hexagonal GaN, point defect Sb_Ga, neutral by DFT (r2SCAN) → d_Sb–N (3 nearest N) 2.11 angstrom, radial force constant kr between Sb and each of its 3 nearest N neighbours 10.0 eV/Å², separation between antimony and its 4th closest neighboring nitrogen atom 2.63 angstrom, bond-stretching force constant k between Sb and its 4th closest N atom 0.2 eV/Å²